First-principles data

- CoCu₆Al₇ (P2/m), (001) plane strained biaxially by +1.5%: DFT-r2SCAN lattice constant a 6.666 Å, lattice constant b 2.940 Å, lattice constant c 9.183 Å, density 5.850 g/cm³, mean distance to the nearest neighbour 2.517 Å, shortest distance from Cu to its first shell of neighbours 2.530 Å